Computed values

When Ge on Se's site in zinc-blende ZnSe (F-43m) is calculated with r2SCAN with HSE06 band edges (remark: may be too deep), the ZPL (e⁻ capture at q = +1) is 1.78 eV, the Franck-Condon shift dFC for capture of an electron by a center of charge +1 is 0.69 eV, the ⟨ħω⟩ (e⁻ capture, initial q = +1) is 13 meV, the Huang–Rhys factor S (lower bound, electron capture, q = +1) is 51.5, the classical barrier for nonradiative electron capture in the +1 charge state is 0.43 eV and the FWHM at room temperature of the luminescence from electron capture by a centre of charge +1 is 0.45 eV.

We ran optB88-vdW//r2SCAN+rVV10 on the reaction RuO4 → RuO3* + O* at a full inhibitor layer of hexanethiol (bound by HexSH → C6H13S* + ½ H2; 5.7 per nm²), less one molecule per cell, on bare Ru(0001) (1.57 nm² cell) (remark: not checked against measurements) and found that its reaction energy from the separated reactants to the adsorbed products is -3.96 eV.

When the N(O)–N(O) center in wurtzite zinc(II) oxide (charge +1, spin 1/2, about C1 symmetry, nucleus: Zn with 3 O at 1.92 to 1.93 Å and 1 N at 2.16 Å, 2.16 Å from the atom with the most spin) is calculated with HSE06 hybrid DFT (remark: this charge is never the stable one; the isotropic part lacks core polarization), the ⁶⁷Zn Fermi contact parameter a is 11.3 MHz and the ⁶⁷Zn dipolar hyperfine coupling T (A∥ = a_iso + 2T) is 1.95 MHz.

We ran LC-ωPBE-D3(BJ)/SMD//B3LYP-D4 with no outer waters on the aqueous conversion of [Cu(C5H7O2)(OH)(H2O)2] (square pyramidal, doublet, ligand bound by 2 carbonyl O) to [Cu(C5H7O2)(OH)(H2O)] (square planar, doublet, ligand bound by 2 carbonyl O) (balanced by liquid water; ligand, in any protonation state: acetylacetonate) (remark: not checked against measurements) and found that its standard free energy change ΔG° at 25 °C is -8.7 kJ/mol.

When gaseous BCl(OH2) (name: aquachloroboron) is calculated with ωB97M-V//ωB97X-D3(BJ), the spin multiplicity of the ground state is 1.

We ran r2SCAN+rVV10 on a single Ru atom on free-standing monolayer 1H-MoS2 doped with O at both S sites of one column (adsorption configuration, supercell of 81 atoms excluding the adatom) and found that its HOMO energy relative to the vacuum level on the atom's side is -5.15 eV and its lowest unoccupied level relative to vacuum on the atom side is -4.43 eV.

When an isolated neutral Mn–Ga atom pair (lowest-energy state found, separate α and β spatial orbitals) is calculated with scalar-relativistic ωB97M-V (remark: unlike r2SCAN's), the net number of unpaired spins at a separation of 1.1 Å is 0.00.

We ran r2SCAN meta-GGA on the H(i)–N(S) center in molybdenite (molybdenum(IV) sulfide) (P63/mmc, no. 194) (2H polytype, at the measured lattice, charge 0, C3v symmetry, atom: the defect's N, with 1 H and 3 Mo as neighbours) and found that its Einstein wavenumber ν̃_E in the stiffest direction with the remaining atoms held fixed is 1065 1/cm, its single-atom vibrational frequency along the axis of intermediate stiffness with all other atoms frozen is 568 1/cm and its Einstein wavenumber along the softest principal axis (all other atoms fixed) is 565 1/cm.

We ran transition-state theory on rev-vdW-DF2//r2SCAN+rVV10 on the reaction N-H* + HfCl4 → N-HfCl3* + HCl at a full inhibitor layer of 2,2,6,6-tetramethyl-3,5-heptanedione (enol) (bound by Hthd + NH2* → C11H19O2* + NH3; 1.7 per nm²), less one molecule per cell, on amorphous Si3N4 with 4.3 NH2 and 4.3 NH per nm² (1.16 nm² cell, gas at 10 Pa) (remark: not checked against measurements; its edge-sharing tetrahedra may be unusually reactive; one patch of a glass that a learned potential made; the reference layer relaxed to a lower form; the slab has a lower form; with estimated vibrations) and found that its Arrhenius activation energy for reaction from the adsorbed state (250 °C) is 1.16 eV, its log10 of the first-order rate constant for reaction of the adsorbed species, in s⁻¹, at 250 °C is 1.9, its lg(k_rev/s⁻¹), T = 250 °C is 10.0, its activation energy from the local Arrhenius slope for gaseous product desorption at 250 °C is 0.35 eV, its log10 k_des (k_des in s⁻¹) for the gaseous product at 250 °C is 12.4 and its log10 of the reaction probability per surface collision at 250 °C is -0.3.

We ran HSE06 on r2SCAN geometries on an extra Bi atom in fluorosilicate glass (SiOF) with 7% F (charge 0, mean over cells' lowest sites) (remark: not checked against measurements; the glass is a bond-switching model) and found that its solution energy relative to an isolated Bi atom is 0.47 eV.

When an isolated pair of neutral Cs and Ir atoms (lowest electronic state found, relative to the separate atoms) is calculated with scalar-relativistic CCSD(T) (remark: not checked against measurements; less sure, as one determinant describes the pair poorly), the energy relative to the separated atoms at R = 0.6 Å is 2499.3 eV, the energy relative to the separated atoms at R = 0.7 Å is 1446.2 eV and the energy relative to the separated atoms at R = 0.8 Å is 866.7 eV.

When a free-standing (011) slab of polar orthorhombic (Pca21) ZrO2 with 8 cation layers (top and bottom surfaces each losing 3 O per 38 Å² cell and gaining 2 F per O lost, polar direction c) is calculated with r2SCAN on r2SCAN+rVV10 geometries (remark: not checked against measurements; includes the effect of the field from its faces' net charge), the surface excess energy per unit area, averaged over the top and bottom surfaces and referenced to the crystal and free HF and H2O at 0 K is -0.821 J/m^2 and the E_form referenced to monoclinic P21/c bulk and free molecular HF and H2O at 0 K is -192.3 meV per cation.

We ran DD-r2SCAN on N on Al's site in wurtzite AlN (P63mc) (in its lowest form at each charge) (remark: not checked against measurements) and found that its lowest principal value of the force dipole tensor at defect charge q = +2, Fermi level at the top of the valence band (positive when it dilates the crystal) is -21.3 eV, its elastic dipole tensor, middle principal component, q = +2, EF at VBM, positive if the defect expands the lattice is -21.3 eV and its highest elastic dipole principal value for the defect with charge +2, Fermi level at the top of the valence band (expansion positive) is -2.4 eV.

We ran ωB97X-D3(BJ) on gaseous CHClBr⁺ (singlet, cation of: bromochloromethyl radical) and found that its carbon–hydrogen distance is 1.090 Å, its carbon–chlorine distance is 1.617 Å, its carbon–bromine distance is 1.773 Å, its angle subtended at C by Br and Cl is 124 deg, its angle subtended at C by Br and H is 118 deg and its angle subtended at C by Cl and H is 118 deg.

We ran ωB97X-D3(BJ) on gaseous GeHMe2⁻ (singlet, anion of: hydridodimethylgermanium) and found that its Ge–H distance (center to ligand) is 1.619 Å, its Ge–C distance (center to ligand) is 2.046 Å, its θ_C-Ge-C is 96 deg, its smallest angle subtended at germanium by its carbon and hydrogen neighbours is 95 deg and its largest C–Ge–H bond angle is 96 deg.

When an O atom (bonded to 2 In, 1 Ga and 1 Zn; 2.48 Å from the defect) at interstitial H (charge +1; as a hydroxyl; nearest metals Zn at 2.2 Å, Ga at 2.5 Å, In at 2.6 Å, In at 2.9 Å and In at 2.9 Å) in a-InGaZnO (In:Ga:Zn = 3:1:2) is calculated with r2SCAN meta-GGA (remark: such values missed their lab check; a learned potential made the glass), the electric quadrupole coupling constant C_Q of the O-17 nucleus is 3.06 MHz and the quadrupolar asymmetry is 0.70.